When the gas-phase protolysis Cu(iPr-amd) + (CH3)3CNH2 → Cu((CH3)3CNH) + HiPr-amd (HiPr-amd: N,N'-diisopropylacetamidine, iPr-amd: N,N'-diisopropylacetamidinate) is calculated with ωB97X-D3(BJ), the Cu-N distance (reacting bond in the first reactant) is 2.02 Å, the Cu-N Mayer bond order (reacting bond in the first reactant) is 0.97, the Hirshfeld charge on the Cu in the first reactant is 0.36 e, the H-N distance (reacting bond in the second reactant) is 1.02 Å and the H-N Mayer bond order (reacting bond in the second reactant) is 0.99. When the transition state of the gas-phase ligand exchange Cu(iPr-amd) + SiCl4 → CuCl + SiCl3N(C(CH3)(NCH(CH3)2))(CH(CH3)2) (singlet path; iPr-amd: N,N'-diisopropylacetamidinate) is calculated with ωB97X-D3(BJ), the Cu-N distance (breaking bond) is 2.00 Å, the Cu-N Mayer bond order (breaking bond) is 0.77, the Si-Cl distance (breaking bond) is 2.09 Å, the Si-Cl Mayer bond order (breaking bond) is 1.01, the Cu-Cl distance (forming bond) is 2.33 Å and the Cu-Cl Mayer bond order (forming bond) is 0.37.